Calculated properties

a single Ni adatom on Mo(211) by transition-state theory on RPBE with r2SCAN+rVV10's prefactor (remark: the same calculation in r2SCAN+rVV10 missed its lab check on barriers) → jump rate per path along the easiest diffusion direction at 25 °C 1.2e+06 s⁻¹, jump rate per path along the easiest diffusion direction at 100 °C 2.3e+07 s⁻¹, jump rate per path along the easiest diffusion direction at 250 °C 7e+08 s⁻¹, jump rate per path along the easiest diffusion direction at 400 °C 4.6e+09 s⁻¹
single Pd atom adsorbed on Mg(0001) by transition-state theory on r2SCAN+rVV10 (remark: this method missed its lab check on barriers; only a scale, as the barrier is under 3 kT) → jump rate per path along the easiest diffusion direction at 100 °C 1.5e+11 s⁻¹, jump rate per path along the easiest diffusion direction at 250 °C 3.1e+11 s⁻¹, jump rate per path along the easiest diffusion direction at 400 °C 4.6e+11 s⁻¹